r2SCAN ΔSCF predicts that Sn on Zn's site next to Sn on Zn's site in wurtzite ZnO (P63mc) (charge +2, atom: Sn with 4 O at 2.02 to 2.15 Å, part of the defect) (remark: such values missed their lab check, which had only other elements) has a Sn 3d initial-state CLS vs. Sn_Zn (q = +2) of -0.45 eV.